DFT results

* corundum (alumina), complex of a vacant O site and substitutional Ca on the Al site, charge 0, spin 1/2, about C1 symmetry, nucleus: O with 4 Al at 1.87 to 2.04 Å, 1.95 Å from the atom with the most spin: HSE06 a_iso(¹⁷O) -20.9 MHz, uniaxial hyperfine constant b of the oxygen-17 nucleus (A∥ = a + 2b) -4.39 MHz, ¹⁷O NQCC 1.54 MHz, EFG asymmetry parameter η 0.52, Voronoi spin population of the atom 0.032 electrons, s contribution to the site's PAW-sphere spin magnetisation 0.002 electrons
* W(110) covered by half a monolayer of O in 3-fold hollow sites with (2×1) periodicity, band of the antisymmetric C-H stretch of CH3 bonded to Si (6 modes per cell) at the reacting site after the step SiMe3(NMe2) → SiMe3* + NMe2*, supercell cross-section 1.1 nm²: rev-vdW-DF2 (remark: the product may have lower forms) avg. bond length (stretching bonds) 1.102 Å
* bare GaP(110), etch step *PH2 + *PH → *P + PH3(g) (PH3 forming from PH2 and a neighbouring PH; once the site has reacted with 3 HBr), 1.25 nm² cell: rev-vdW-DF2//r2SCAN+rVV10 (remark: not checked against measurements; the initial surface may have a lower form) reaction barrier height 1.86 eV
* cubic gallium arsenide (F-43m, #216), interstitial Zn at the Ga core of the perfect 60° dislocation, Burgers vector 1/2⟨110⟩, line along ⟨110⟩, glide plane (111), core structure: glide set, with a 5/7 ring and a single period, one defect per 16.0 Å of line: HSE06 on r2SCAN geometries (remark: not checked against measurements) equilibrium charge state q at the dislocation core for EF = E_VBM + Eg/2 0.00 e, most stable charge state in the bulk with the Fermi level at mid-gap 2 e, (0/-2) transition level above the bulk valence band maximum for the defect at the dislocation core 0.77 eV, bulk defect level (+2/0) above Ev 0.78 eV
* Mn substituting for Si at the (131) twin boundary in C54 TiSi2, 2.74 solute atoms per nm², with a the shortest axis and c the longest: PBEsol + Landauer transport (remark: the same calculation in r2SCAN missed its lab check on pure metals' clean boundaries; what a magnetic solute adds depends strongly on the functional; may not be converged) impurity-induced excess boundary resistance (resistance × area) 0.11 fΩ m², RA product 2.03 fΩ m², ⟨R⟩, average electron reflection probability 55.9 %, G/A (Landauer) 0.2750 ×10¹⁵ S/m²
* germanium-I, complex of substitutional In and substitutional In, N↑ − N↓ equivalent to 1 μB at q = -1 and 0 μB at q = -2: r2SCAN + one-dimensional multiphonon theory with HSE06 coupling (remark: the pair isn't bound at some charges; one charge would lose its carrier to a band; the carrier changes its orbital on the way; such values missed their lab check badly, and real capture can be far faster) direct NMP electron capture cross section, 300 K, charge state -1 3.7e-18 cm²
* H_i near the a-ZrO₂/a-Al₂O₃ interface, amorphous ZrO₂ layer, 1.9 Å away from interface 2, bonded to 1 oxygen when the charge is +1 and to 2 zirconium when it is -1: HSE06 (remark: one site in one model; shallow levels aren't counted) stable charge state q at EF = EV (amorphous ZrO₂) 1 e, stable charge state at the CBM of amorphous ZrO₂ -1 e
* Mo (Im-3m), cleavage through a sheet of interstitial C in the (100) plane, 2.52 C per nm² or 1 per 4 primitive cells of the plane, neutral cell, cut between atomic planes 1.58 Å apart: r2SCAN+rVV10 on r2SCAN geometries (remark: not checked against measurements; r2SCAN probably overstates the clean faces' magnetism) change in work of separation per C solute atom vs. the undoped crystal, without surface relaxation -1.80 eV, ideal cleavage strength (rigid separation, estimated at the opening where the r2SCAN stress peaks) 41.8 GPa, relative change in maximum cleavage stress with respect to the pristine crystal, estimated at the separation where the r²SCAN traction peaks -6.2 %
* the gas-phase oxidative addition CoH(PF3)3 + Si2H6 → CoH(SiH3)2(PF3)3: ωB97X-D3(BJ) length of the broken Si–Si bond at the product geometry 2.91 Å, Mayer bond index of the former Si–Si bond in the product 0.17, Co-Si bond distance in the product (shorter new bond) 2.27 Å, MBO(Co-Si), shorter new bond, product 0.71, product Co-Si bond length, longer new bond 2.29 Å, cobalt–silicon Mayer bond order, longer new bond in the product 0.75
* pristine Rh(111), C atom (in C8H13Pt; bonded to 3 C and Pt) of the adsorbed product of the step Pt(MeCp)Me3 → Pt(MeCp)Me2* + Me*, areal coverage of 1.01 per square nanometer: RPBE ΔSCF on r2SCAN+rVV10 geometries (remark: not checked against measurements; the product may have lower forms; a charge-transfer final state, so the main line may lie higher) core-level C 1s binding-energy shift (relative to C bonded to 3 C and Pt in gaseous Pt(MeCp)Me3, after adding the adsorbate-free surface's work function) -1.52 eV
* 2H-aluminum nitride, complex of substitutional Y on the Al site and substitutional B on the Al site, charge -1, spin 1/2, about Cs symmetry, nucleus: Al with 4 N at 1.88 to 1.92 Å and 1 B at 2.39 Å, 2.39 Å from the atom with the most spin, mean of 2 alike: r2SCAN on HSE06 geometries (remark: the isotropic part lacks core polarization) ²⁷Al isotropic hyperfine coupling constant -9.41 MHz, b(²⁷Al) = (A∥ − A_iso)/2 7.42 MHz
* cubic CuPd (Pm-3m, #221), cleavage on the (111) plane, split across an interplanar gap of 0.86 Å, exposing copper on one face and palladium on the opposite face: r2SCAN (remark: not checked against measurements) relaxed work of separation W_sep in the 1×1 surface cell (both surfaces combined) 3.80 J m⁻², unrelaxed work of separation (both surfaces combined) 3.97 J m⁻², maximum traction under rigid separation 22.8 GPa, opening δ at σ_max 0.6 Å, rigid decohesion energy per bond crossing the cleavage plane 0.32 eV
* hexagonal vanadium disilicide (P6₂22, #180), N trapped at a vacancy of Si, N with 1 Si and 3 V neighbors: r2SCAN lowest of the three local vibrational mode energies of N (host atoms fixed) 44 meV, second-lowest of the three local vibrational mode energies of N (host atoms fixed) 63 meV, highest N vibrational frequency ħω in the rigid-lattice approximation 72 meV
* bimolecular gas-phase abstraction step GeH₃ + HfI₄ → GeH₃I + HfI₃: ωB97M-V//ωB97X-D3(BJ) κ_Eck at 100 °C for the highest-lying TS 1, κ_Eck at 200 °C for the highest-lying TS 1, κ_Eck at 300 °C for the highest-lying TS 1, κ_Eck at 400 °C for the highest-lying TS 1
* tetragonal MgZnSe₂ (P-4m2, #115), W interstitial defect, ordered structure, atoms exchanged with the bulk elements: HSE06 (remark: a lower state may be missing; a hybrid suits this metal reservoir poorly; not checked against measurements) formation energy (EF = Eg/2) 4.95 eV, defect charge state q (EF at midgap) 2 e, defect formation energy of the +3 charge state for EF at the valence band edge 0.99 eV, defect formation energy of the +2 charge state for EF at the valence band edge 2.01 eV, defect formation energy of the +1 charge state for EF at the valence band edge 3.85 eV, defect formation energy of the 0 charge state for EF at the valence band edge 6.52 eV
* Gd-on-Hf substitutional defect at a head-to-tail 90° domain wall parallel to (011) in polar o-phase (Pca21) Hf₀.₅Zr₀.₅O₂, a twin that exchanges b and c, by the operation (a,c,b), cations ordered in planes that alternate along a, charge -1, defect at (0, 0, 0) of the non-polar parent's cell, one defect per 75 Å² of wall, wall moving with oxygen staying in its cation tetrahedron: PBEsol on r2SCAN+rVV10 geometries (remark: not checked against measurements; the periodic cell distorts the wall's potential step; the wall slides freely from some places; uncorrected for its images' field, which can attract the wall) overall migration barrier of the domain wall past the defect in the easier direction 0.262 eV, highest overall energy barrier for domain-wall motion past the defect in the harder direction 0.329 eV
* amorphous 10:1:1 indium-gallium-zinc oxide, In atom (bonded to 5 O; 2.55 Å from the defect) (the higher in coupling of 2 such) at interstitial H (charge +1; as a hydroxyl; nearest metals In at 2.5 Å, In at 2.6 Å, In at 2.6 Å, In at 2.7 Å and In at 3.2 Å): LAK on r2SCAN geometries (remark: such values missed their lab check, which had only other elements; a learned potential made the glass; the sign means little, as η is near 1) C_Q(¹¹⁵In) 140 MHz
* beta-silicon nitride, complex of a vacant N site and substitutional Ge on the Si site, charge-state-specific ground-state geometry: HSE06 (remark: it may have changed its form; not checked against measurements) E_form(ε_biax = +2%) − E_form(ε_biax = 0), (001) plane, q = -1, EF = EV -80 meV
* cubic OsAl (Pm-3m, #221), free-standing 0.57 nm diameter [110] nanowire, 8 atoms/cell, cell formula Al₄Os₄: RPBE on rescaled r2SCAN geometries (remark: this method missed its lab check on elements' work functions; partly reconstructed from the ideal cut; counted from a Fermi level inside its gap) work function 4.21 eV
* HfF4(100), ligand transfer F* + BF2Cl → Cl* + BF3, which hands Cl to a top Hf atom (originally bonded to 6 F), 1.52 nm² cell: r2SCAN+rVV10 new Cl–Hf bond length in the product 2.30 Å
* hydroxylated monoclinic HfO₂ (-111) facet with 2.3 terminal OH and 2.3 μ-OH groups per nm², N atom (bonded to 2 C and W, and to Hf of the surface; one of 2 alike) of intact adsorbed W(NtBu)2(NMe2)2, areal coverage of 0.57 per square nanometer: HSE06 ΔSCF on r2SCAN+rVV10 geometries (remark: its lab check passed, but had no case like this; at best metastable, as a reacted form is lower) EB(N 1s) (adsorbate-free surface E_vac = 0, calibrated to one experimental line) 403.11 eV
* clean InAs(110) surface, reaction Mg (adatom) + In (top layer) → Mg (top layer) + In (adatom) (incorporation of an adatom), periodic surface cell, 1.57 nm²: RPBE//r2SCAN+rVV10 (remark: not checked against measurements; includes a rearrangement of the surface) incorporation energy (negative if favourable) -0.49 eV
* cubic copper (Fm-3m, #225), Rh-N pair (Rh on Cu's site and interstitial N), 108-site cell, d_pair = 3.09 Å, 3 host neighbors in common, CN(N–Cu) = 6: PBEsol on rescaled r2SCAN geometries (remark: not checked against measurements) binding energy Eb (positive values indicate an attractive interaction) -0.064 eV
* cubic Al₈SbAs₇ (F-43m, #216), substitutional I on the As site, ordered alloy, Wyckoff position 4b, coordinated by 4 Al at an average distance of 2.48 Å: r2SCAN with HSE06 band edges (remark: a further charge may be stable) highest stable charge state 2 e, minimum stable charge state 0.00 e